First-principles data

| Compound | Symmetry | Case | Functional | Remark | Result |
|---|---|---|---|---|---|
| Cu3Pt4 | No. 146 | -1% [1-100] uniaxial strain | PET-MAD-S 1.6 (machine-learned potential) | - | energy relative to the unstrained structure 0.684 meV per atom; applied uniaxial stress (σ > 0 for tension) -1.557 GPa |
| YSc2InN | P4/mmm | +3% biaxial strain in the (100) plane, other dimensions held | MACE-MPA-0 (machine-learned potential) | - | energy relative to the unstrained structure 20.34 meV per atom; average of the two in-plane principal stresses (tension taken as positive) 5.278 GPa |
| CuPt5 | No. 189 | under +3.6% shear between [0001] and [1-100] | MEAM (force field) | - | energy relative to the unstrained structure 3.210 meV per atom; τ_shear 1.944 GPa |
| HfZrSe2Te2 | No. 10 | -1.5% [100] uniaxial strain | rev-vdW-DF2 | - | energy relative to the unstrained structure 0.744 meV per atom; applied uniaxial stress (σ > 0 for tension) -0.581 GPa |
| WTiZr2N4 | No. 12 | -0.5% (100) biaxial strain | PET-OMat-S (machine-learned potential) | - | energy relative to the unstrained structure 0.676 meV per atom; average of the two in-plane principal stresses (tension taken as positive) -1.974 GPa |
| Bi2PbS4 | No. 166 | (0001) in-plane biaxial strain of -3%, no out-of-plane cell relaxation | vdW-DF-C09 | - | energy relative to the unstrained structure 20.09 meV per atom; average of the two in-plane principal stresses (tension taken as positive) -4.471 GPa |
| Nb6Ti7Li2O30 | No. 143 | [1-100] axis strained by -4.5%, remaining dimensions unchanged | GGA-PBEsol | - | energy relative to the unstrained structure 13.92 meV per atom; applied uniaxial stress (σ > 0 for tension) -8.613 GPa |
| hcp Al | No. 194 | under +5.4% shear between [0001] and [11-20] | WC | doubtful | energy relative to the unstrained structure 1.844 meV per atom |